First-principles data

Calculations on a CH3C adlayer on the Si-terminated PtSi(011) surface (axes b < a < c) (slab area 1.58 × 10⁻¹⁴ cm² per cell) with r2SCAN+rVV10//rev-vdW-DF2 (remark: not checked against measurements) yield a mean formation energy per adsorbate at 0.6 per nm², against CH4(g) and H2(g) of 2.54 eV.
Calculations on an adlayer of Cp on Al/Ir-terminated IrAl(110) (1.02 nm² cell) with r2SCAN+rVV10//rev-vdW-DF2 (remark: not checked against measurements) yield a mean formation energy per adsorbate at 1.0 per nm², against CH4(g) and H2(g) of 5.29 eV, a mean formation energy per adsorbate at 2.0 per nm², against CH4(g) and H2(g) of 5.16 eV and a mean formation energy per adsorbate at 3.9 per nm², against CH4(g) and H2(g) of 5.58 eV.
With r2SCAN+rVV10//rev-vdW-DF2, we obtain for an adlayer of atomic Si on Ru/Si-terminated CsCl-type RuSi(110) (slab area 0.97 × 10⁻¹⁴ cm² per cell) (remark: not checked against measurements) a mean formation energy per adsorbate at 1.0 per nm², against SiH4(g) and H2(g) of 0.08 eV, a mean formation energy per adsorbate at 10.3 per nm², against SiH4(g) and H2(g) of -0.29 eV, a mean formation energy per adsorbate at 12.3 per nm², against SiH4(g) and H2(g) of -0.30 eV and a mean formation energy per adsorbate at 14.4 per nm², against SiH4(g) and H2(g) of -0.25 eV.
With r2SCAN+rVV10//rev-vdW-DF2, we obtain for an adlayer of atomic Cl on Si-terminated hexagonal MoSi2(10-11) (1.07 nm² cell) (remark: not checked against measurements; the surface itself rearranges; at best metastable in rev-vdW-DF2; may be far too high, as forms that rebuild the surface were set aside) an integral formation energy per adsorbate at 13.1 nm⁻², referred to gaseous Cl2 of -1.58 eV.
With optB88-vdW//rev-vdW-DF2, we obtain for an adlayer of atomic Si on Si-terminated IrSi(011) (axes b < a < c) (slab area 1.57 × 10⁻¹⁴ cm² per cell) (remark: not checked against measurements) a mean formation energy per adsorbate at 0.6 per nm², against SiH4(g) and H2(g) of -0.59 eV, a mean formation energy per adsorbate at 2.5 per nm², against SiH4(g) and H2(g) of -0.55 eV, a mean formation energy per adsorbate at 7.6 per nm², against SiH4(g) and H2(g) of -0.42 eV, a mean formation energy per adsorbate at 10.2 per nm², against SiH4(g) and H2(g) of -0.35 eV, a mean formation energy per adsorbate at 12.7 per nm², against SiH4(g) and H2(g) of -0.28 eV and a mean formation energy per adsorbate at 16.5 per nm², against SiH4(g) and H2(g) of -0.17 eV.
Calculations on CHC adlayer on the Pt(111) surface (slab area 1.29 × 10⁻¹⁴ cm² per cell) with r2SCAN+rVV10//rev-vdW-DF2 (remark: the surface itself rearranges) yield a mean formation energy per adsorbate at 3.1 per nm², against CH4(g) and H2(g) of 3.10 eV, a mean formation energy per adsorbate at 4.7 per nm², against CH4(g) and H2(g) of 3.18 eV, a mean formation energy per adsorbate at 5.4 per nm², against CH4(g) and H2(g) of 3.25 eV and a mean formation energy per adsorbate at 6.2 per nm², against CH4(g) and H2(g) of 3.45 eV.
Calculations on an adlayer of Cp on Si-terminated HfSi(210) (axes b < c < a) (2.14 nm² cell) with r2SCAN+rVV10//rev-vdW-DF2 (remark: not checked against measurements) yield a mean formation energy per adsorbate at 0.5 per nm², against CH4(g) and H2(g) of 5.12 eV, a mean formation energy per adsorbate at 0.9 per nm², against CH4(g) and H2(g) of 5.12 eV, a mean formation energy per adsorbate at 1.4 per nm², against CH4(g) and H2(g) of 5.14 eV, a mean formation energy per adsorbate at 1.9 per nm², against CH4(g) and H2(g) of 5.15 eV, a mean formation energy per adsorbate at 2.3 per nm², against CH4(g) and H2(g) of 5.22 eV and a mean formation energy per adsorbate at 2.8 per nm², against CH4(g) and H2(g) of 5.27 eV.
With rev-vdW-DF2, we obtain for CHC adlayer on the Ru(10-11) surface (slab area 0.93 × 10⁻¹⁴ cm² per cell) a mean formation energy per adsorbate at 1.1 per nm², against CH4(g) and H2(g) of 1.50 eV, a mean formation energy per adsorbate at 2.2 per nm², against CH4(g) and H2(g) of 1.50 eV, a mean formation energy per adsorbate at 3.2 per nm², against CH4(g) and H2(g) of 1.50 eV, a mean formation energy per adsorbate at 4.3 per nm², against CH4(g) and H2(g) of 1.63 eV, a mean formation energy per adsorbate at 5.4 per nm², against CH4(g) and H2(g) of 1.75 eV and a mean formation energy per adsorbate at 6.5 per nm², against CH4(g) and H2(g) of 1.87 eV.